First-principles data

Task: estimate the PBE+D3 result for beta-quartz silica (uniaxially strained by -0.5% along [0001]) (remark: doubtful).
Answer: hole effective mass (harmonic mean over directions) 2.755 m0

Task: estimate the PBE result for NaYZr₂O₆ (Amm2) (external pressure of 1.5 GPa).
Answer: calculated energy gap 3.46 eV

Q: What does r²SCAN give for AuCu₃Sn₄ (Pmma) ((001) plane strained biaxially by +2%)?
A: The atomic volume is 20.3 A^3/atom.

Task: estimate the r2SCANh result for Hf₂ZrSiO₈ (P-4m2) (external pressure of 1.5 GPa).
Answer: calculated energy gap 3.09 eV